Computed values

Within DFT (r2SCAN), an O atom (bonded to 2 In and 2 Ga; to 2 In and 1 Ga without the defect; 3.98 Å from the defect) at interstitial H (charge -1; as a hydroxyl; nearest metals Ga at 2.4 Å, Zn at 2.6 Å, In at 2.8 Å, Ga at 3.1 Å and Zn at 3.3 Å) in amorphous InGaZnO4 (a-InGaZnO4) (remark: not checked against measurements; a learned potential made the glass; metals trap two of the electrons, and in HSE06 such forms are almost never as stable as charge +1; includes a lasting rearrangement of the glass; without the cell's charged background, about 0.2 eV higher per unit of positive charge; with the core hole its sign may differ) is found to have an initial-state O 1s binding-energy shift (relative to its element's mean in the defect-free film) of -0.53 eV and an initial-state O 1s binding-energy shift (relative to the same atom without the defect) of -0.03 eV.

Within DFT (r2SCAN), an O atom (bonded to 2 In and 2 Ga; 3.35 Å from the defect) at interstitial H (charge +1; as a hydroxyl; nearest metals In at 2.7 Å, In at 2.7 Å, In at 2.7 Å, Ga at 3.0 Å and In at 3.3 Å) in amorphous In-Ga oxide (In:Ga = 1:1) (remark: not checked against measurements; a learned potential made the glass; without the cell's charged background, about 0.2 eV higher per unit of positive charge; with the core hole its sign may differ) is found to have an initial-state O 1s binding-energy shift (relative to its element's mean in the defect-free film) of -0.18 eV and an initial-state O 1s binding-energy shift (relative to the same atom without the defect) of -0.26 eV.